DFT results

| formula | symmetry | system | functional | remark | result |
|---|---|---|---|---|---|
| C | No. 227 | interstitial lithium at a coherent (111) twin boundary, in the q = +1 charge state | r2SCAN | - | Bader charge of Li (on the lowest site in the fault) 0.82 e; distance from Li to its nearest atom (on the lowest site in the fault) 1.718 Å; Bader charge of Li (far from the fault) 0.80 e; distance from Li to its nearest atom (far from the fault) 1.626 Å |
| Mo | No. 229 | Li on a lattice site (Li<sub>Mo</sub>) | r2SCAN | - | Bader charge of Li 0.83 e; magnetic moment of Li 0.0 μB; relaxation volume -3.0 Å³; shortest Li-Mo distance 2.75 Å |
| lone Li atom on a substrate-free pristine 1T-TiS<sub>2</sub> single layer | - | where the adatom comes to rest | r²SCAN+rVV10 | - | Bader charge of Li 0.91 e; Hirshfeld moment of Li 0.00 μB; net spin moment 0 μB; shortest Li-S distance 2.37 Å |
| interstitially incorporated Li in amorphous AlN | - | charge state +1, averaged over cells | r2SCAN | a learned potential made the glass | Bader charge of Li (at the transition state of migration) 0.86 e; net spin moment (at the transition state of migration) 0 μB; distance from Li to its nearest atom (at the transition state of migration) 1.95 Å; strain energy of the glass (at the transition state of migration) 1.72 eV |
| Li single atom on freestanding 1H-MoS<sub>2</sub> (monolayer) with a 21.8° tilt grain boundary of 5-7 dislocation cores and S-S bonds | - | where the adatom comes to rest | r²SCAN+rVV10 | - | Bader charge of Li 0.91 e; shortest Li-S distance 2.39 Å; shortest Li-Mo distance 3.07 Å |
| Li interstitial in carbon-doped oxide (SiCOH) with CH3:Si = 2:3 | - | charge state +1, averaged over cells | r2SCAN | the glass is a bond-switching model | Bader charge of Li (at the transition state of migration) 0.93 e; net spin moment (at the transition state of migration) 0 μB; distance from Li to its nearest atom (at the transition state of migration) 1.95 Å; strain energy of the glass (at the transition state of migration) 0.58 eV |
| Rh | No. 225 | Li substituting for Rh at the (111) coherent twin boundary | r2SCAN | - | Bader charge of Li (on the site nearest the fault plane) 0.85 e; distance from Li to its nearest atom (on the site nearest the fault plane) 2.675 Å; Bader charge of Li (far from the fault) 0.85 e; distance from Li to its nearest atom (far from the fault) 2.669 Å; relaxation volume (far from the fault) -1.9 Å³ |
| single Li atom on free-standing monolayer 1H-WSe<sub>2</sub> with a single W vacancy | - | adsorbed from below | r²SCAN+rVV10 | - | Bader charge of Li 0.89 e; Hirshfeld moment of Li 0.00 μB; net spin moment 1 μB; shortest Li-Se distance 2.38 Å |
| lone Li atom on a substrate-free pristine 1T-ZrS<sub>2</sub> single layer | - | where the adatom comes to rest | r²SCAN+rVV10 | - | Bader charge of Li 0.91 e; shortest Li-S distance 2.39 Å |
| extra Li atom in amorphous fluorosilicate glass (SiOF) with 7% F | - | charge state +1, averaged over cells | r2SCAN | the glass is a bond-switching model | Bader charge of Li (at the transition state of migration) 0.92 e; net spin moment (at the transition state of migration) 0 μB; distance from Li to its nearest atom (at the transition state of migration) 1.92 Å; strain energy of the glass (at the transition state of migration) 0.61 eV |
| Al | No. 225 | Li substituting for Al at an intrinsic stacking fault (ISF) on (111) | r²SCAN (VASP) | - | Bader charge of Li (on the site nearest the fault plane) 0.8 e; shortest Li-Al distance (on the site nearest the fault plane) 2.820 Å; displacement of Li off its site (on the site nearest the fault plane) 0.02 Å; Bader charge of Li (far from the fault) 0.8 e; shortest Li-Al distance (far from the fault) 2.810 Å; displacement of Li off its site (far from the fault) 0.00 Å |
| one Li atom on free-standing monolayer 1T-PtS2 with one S vacancy in the upper face | - | where it lands from above | r²SCAN+rVV10 | - | Bader charge of Li 0.91 e; Hirshfeld moment of Li 0.01 μB; net spin moment 1 μB; shortest Li-S distance 2.57 Å; shortest Li-Pt distance 2.69 Å |
| Ru | Fm-3m | Li on Ru's site at the coherent twin boundary on (111) | r2SCAN | - | Bader charge of Li (on the site nearest the fault plane) 0.83 e; distance from Li to its nearest atom (on the site nearest the fault plane) 2.667 Å; Bader charge of Li (far from the fault) 0.84 e; distance from Li to its nearest atom (far from the fault) 2.712 Å; relaxation volume (far from the fault) -0.4 Å³ |
| Li single atom + V_S(top) in free-standing 1H-NbS<sub>2</sub> monolayer | - | adsorbed from above | rev-vdW-DF2 | - | Bader charge of Li 0.90 e; Hirshfeld moment of Li 0.00 μB; net spin moment 0 μB; shortest Li-S distance 2.36 Å; shortest Li-Nb distance 3.05 Å |
| an extra Li atom in amorphous Ta3N5 | - | charge +1, mean over cells | r2SCAN | a learned potential made the glass | Bader charge of Li (at the transition state of migration) 0.86 e; net spin moment (at the transition state of migration) 0 μB; distance from Li to its nearest atom (at the transition state of migration) 1.86 Å; strain energy of the glass (at the transition state of migration) 0.85 eV |
| interstitially incorporated Li in amorphous Zn<sub>2</sub>SiO<sub>4</sub> | - | charge +1 e, most stable site in each amorphous cell, cell-averaged | r2SCAN | a learned potential made the glass | Bader charge of Li 0.90 e; net spin moment 0 μB |